DFT results

- SiH3F on Mo(111): detailed balance with unit sticking on RPBE//rev-vdW-DF2 (remark: the same calculation in rev-vdW-DF2 missed its lab check on binding energies; some starts fell apart, so it may be short-lived) log10 of the desorption rate constant in s⁻¹ (200 °C) 6.2, log10 of the desorption rate constant in s⁻¹ (300 °C) 7.9, log10 of the desorption rate constant in s⁻¹ (400 °C) 9.1
- HCN(ads) on hex. MoSi2(10-11) (Si-term.): detailed balance with unit sticking on r2SCAN+rVV10//rev-vdW-DF2 (remark: the same calculation in rev-vdW-DF2 missed its lab check on binding energies) log10 of the desorption rate constant in s⁻¹ (200 °C) -6.0, log10 of the desorption rate constant in s⁻¹ (300 °C) -1.9, log10 of the desorption rate constant in s⁻¹ (400 °C) 1.0
- Ru(C2H5)Cp(CO)2 adsorbed on Ru(10-11): detailed balance with unit sticking on rev-vdW-DF2 (remark: this method missed its lab check on binding energies; some starts fell apart, so it may be short-lived) log10 of the desorption rate constant in s⁻¹ (200 °C) -16.1, log10 of the desorption rate constant in s⁻¹ (300 °C) -9.8, log10 of the desorption rate constant in s⁻¹ (400 °C) -5.4
- C2H2 adsorbed on Ni/Si-terminated NiSi(111): detailed balance with unit sticking on rev-vdW-DF2 (remark: this method missed its lab check on binding energies) log10 of the desorption rate constant in s⁻¹ (200 °C) -11.8, log10 of the desorption rate constant in s⁻¹ (300 °C) -6.8, log10 of the desorption rate constant in s⁻¹ (400 °C) -3.2